First-principles data

[r2SCAN] YPdGa3 (I-4m2): shear modulus G = 38.3 GPa, Young modulus = 102 GPa, transverse contraction ratio = 0.33, theoretical density = 7.39 g/cm³, bulk modulus = 102 GPa, universal elastic anisotropy (A_U) = 0.06